{"compound": "MnCoFe2Pt4Pd2Ni2", "space_group": "Pm, #6", "method": "HSE06", "remark": "doubtful: it includes the strain energy of another functional's geometry", "energy of mixing from MnCoFe6Pd2Ni2 and MnCoPt6Pd2Ni2 in the Pm structure [meV/atom]": -65.23}